Formula, Symmetry, Case, Theory, Ionization potential [eV]
cesium zinc indium phosphide (CsZnInP2), C2/m, "(010) surface plane, 6.2 Å film", r2SCAN, 3.71
vanadium tin platinum selenide (VSnPt2Se8), C2/m, "2D sheet, 2 layers", r2SCAN+rVV10, 5.55
barium hafnium selenide (Ba2HfSe4), I4/mmm, "(100) surface plane, 12.8 Å film", r2SCAN, 4.57
(101)-oriented Tl2PtCl4Br2 surface, I4/mmm, 17.1 Å film, HSE06, 7.39
GeO, Pca2_1, "2D sheet, 2 layers", rVV10, 5.32
HfZrS2Se2, C2/m, "sheet, 1 layer", SCAN+rVV10, 6.23
barium calcium bismuth bromide (BaCaBiBr), R-3m, "(10-11) surface plane, 4.5 Å film", PBEsol, 4.32
(100)-oriented Ag2GaBS4 surface, I-4, 13.7 Å film, PBEsol, 5.71
(010)-oriented CdZn3S2Se2 surface, Cm, 9.9 Å film, LDA, 5.94
magnesium tin cobalt fluoride (MgSnCoF6), P312, "(11-20) surface plane, 8.0 Å film", PBEsol, 5.12
(100)-oriented In2PAs surface, Pca2_1, 3.6 Å film, PBEsol, 5.45
GeBiSbTe4, C2/m, "2D sheet, 1 layer", rev-vdW-DF2, 5.20
(010)-oriented Sr4O3F2 surface, C2/m, 3.6 Å film, PBEsol, 3.44
(100)-oriented AgZnPO4 surface, I-4, 5.1 Å film, LDA, 7.08
InGaSe2, C2/m, "sheet, 2 layers", r2SCAN+D4, 5.84
Mg2Al2S3Te2, P-3m1, "2D sheet, 1 layer", r2SCAN+rVV10, 5.56
(110)-oriented In2NAs surface, Pmc2_1, 16.9 Å film, r2SCAN+SOC, 5.07
CdSnO3, P21/m, "(010) surface, 9.8 Å film", LDA, 6.03
InGeS3, P-31m, "2D sheet, 1 layer", PBEsol+D3(BJ), 6.31
(010)-oriented Cs2NH5 surface, Cm, 10.9 Å film, PBEsol, 3.14
KNaPH, P3m1, "(11-20) surface, 14.9 Å film", r2SCAN+D3(BJ)-ATM, 2.86
Ba2CaMoO6, C2/m, "(010) surface, 8.8 Å film", HSE12s+SOC, 6.37
indium gallium phosphide (InGa2P3), C2/m, "(100) surface plane, 17.9 Å film", HSE06, 5.01
magnesium zinc sulfide (MgZnS2), I-42d, "(110) surface plane, 3.9 Å film", r2SCAN+D4, 6.58
(11-20)-oriented Ga5N2As2Sb surface, R3m, 5.6 Å film, HSE06, 5.26
(100)-oriented Rb2PBr5 surface, I4mm, 7.7 Å film, mBEEF, 6.27
potassium thallium gold telluride (KTlAu2Te2), P-3m1, "(11-20) surface plane, 4.7 Å film", HSE06, 4.36
sodium beryllium phosphide (NaBeP), P6_3/mmc, "(11-20) surface plane, 3.7 Å film", r2SCAN, 4.22
potassium calcium tin sulfide (K2CaSn2S4), C2/m, "(010) surface plane, 8.1 Å film", optPBE-vdW, 4.64
sodium iridium sulfide (NaIrS2), P-3m1, "(10-10) surface plane, 6.3 Å film", r2SCAN, 5.07
Pd2GeO6, -, 2D sheet, HISS, 10.13
barium zirconium fluoride (BaZrF6), Cmme, "(110) surface plane, 6.3 Å film", BEEF-vdW, 8.40